Simulation summary

1. rhombohedral Sr4HgPb2 (#166), (0001)-oriented surface, 9.2 Å film: HSE06 (remark: doubtful: it includes the strain energy of another functional's geometry) surface energy 0.4 J/m²
2. monoclinic Sn2Ge3SSe4 (#8), Sb(Sn) center (next to 6 Se), 1 in 6: BEEF-vdW (remark: doubtful: it includes the strain energy of another functional's geometry) substitution energy 1.2 eV